a single Ru adatom at a B step (with a triangular microfacet), with Bi in every third site of its edge, of Ru(0001) by r2SCAN+rVV10 (remark: the adatom is metastable, as it's lower once it enters or rearranges the surface; the program warned about an electronic state; functionals disagree on its spin; the slab's magnetism may be an artefact; the added element's arrangement is assumed) → energy at the step's foot relative to the terrace -0.667 eV
lone rhodium adatom at an A step on Rh(111) whose edge has silver in every second site by DFT (PBEsol) (remark: the adatom is metastable, as it's lower once it enters or rearranges the surface; the added element's arrangement is assumed) → energy at the step's foot relative to the terrace -1.076 eV
a single Ir adatom at a B step (with a triangular microfacet), with Ta in every second site of its edge, of Ir(111) by DFT (PBEsol) (remark: the added element's arrangement is assumed) → energy at the step's foot relative to the terrace -1.377 eV
single rhodium adatom at the B-type step edge, with its triangular microfacet, on copper (111) by DFT (PBEsol) (remark: the adatom is metastable, as it's lower once it enters or rearranges the surface) → energy at the step's foot relative to the terrace -1.114 eV
single aluminum adatom at a close-packed step of Mo(110) by r2SCAN+rVV10 (remark: the slab's magnetism may be an artefact) → energy at the step's foot relative to the terrace -0.849 eV
single molybdenum adatom at a close-packed step of W(110) by r2SCAN+rVV10 (remark: the slab's magnetism may be an artefact) → energy at the step's foot relative to the terrace -0.481 eV